Simulation summary

We ran vdW-DF-cx on tetragonal Sc5Co4Pb (P4/mmm) and found that its net magnetization is 0.04 μB/atom.

We ran DFT (PBEsol) on tetragonal VAg5Zn4 (P4/mmm) and found that its net magnetization is 0.04 μB/atom.